Calculated properties

Calculations on rhombohedral As8Pd3Rh [R-3] with r2SCAN+D3(BJ)-ATM+SOC yield a density of states within about 0.4 eV of the Fermi level of 0.303 states/eV per atom. Calculations on tetragonal Ag5InSr(100) surface [I-4m2] (7.2 Å slab) with HSEsol yield a work function of 4.0 eV. Calculations on a Mg-on-Ca substitution in orthorhombic CaO4Tl2 [Cmcm] (1 out of 6) with r2SCAN+SOC yield a theoretical widest gap near the Fermi level of 0.310 eV and a theoretical gap between filled and empty levels of 0.310 eV. With MACE-MPA-0 (machine-learned potential), we obtain for monoclinic Au2Ca4Sr(100) surface [P2_1/m] (7.6 Å slab) a surface energy of 0.5 J/m².